crystal	case	method	remark	Zn 2p core-level shift (CLS) from the mean Zn binding energy in the pristine film [eV]
low-density a-InGaZnO₄ (ρ = 4.75 g/cm³)	Zn atom (neighbours O at 1.85, 1.88, 1.92 and 2.47 Å; nearest metal Ga at 2.94 Å; 3.18 Å from the defect) at interstitial H (charge +1; as a hydroxyl; nearest metals Ga at 2.4 Å, In at 2.7 Å, Zn at 2.9 Å, In at 2.9 Å and Zn at 3.2 Å)	HSE06 ΔSCF on r2SCAN geometries	not checked against measurements; a learned potential made the glass; without the cell's charged background, about 0.2 eV higher per unit of positive charge	0.53